DFT results

PBE run on Al₂CuNi [#225] finished: formation energy = -0.44 eV/atom
r²SCAN+rVV10 run on NiZrTe [I4/mmm] finished: formation energy = -0.45 eV/atom